First-principles data

ZnMgCd4Se5Te (Cm) by r²SCAN → direction-averaged hole mass m_h (harmonic mean) 0.357 mₑ, largest normal-mode wavenumber at the simulation cell's Brillouin-zone center 292.8 cm-1, mixing energy relative to Cd4Zn2Se5Te and Cd4Mg2Se5Te in the Cm structure 9.997 meV per atom
VS (Cm) by r²SCAN → crystal density 4.903 g/cm³, nearest-neighbor distance averaged over all atoms 2.291 angstrom, lattice constant a 8.029 angstrom, b lattice parameter 3.101 angstrom, lattice parameter c 4.645 angstrom, β angle of the conventional unit cell 103.6 degrees [experimental value: VS (phase not stated): density = 4.89 g/cm³ (specific gravity)]